Computed values

| Crystal | Case | Method | Remark | Barrier to passage of the molecule through the surface layer, measured from the gas phase [eV] |
|---|---|---|---|---|
| Ti(N(CH3)2)2Cl2 adsorbed on Al-terminated γ-TiAl(110) precovered with 7.3 CH3 per nm² | supercell area of 1.37 nm² | r2SCAN+rVV10//rev-vdW-DF2 | the slab's lower magnetic state isn't used; a rough estimate, and no saddle; the path's top lies elsewhere | 0.88 |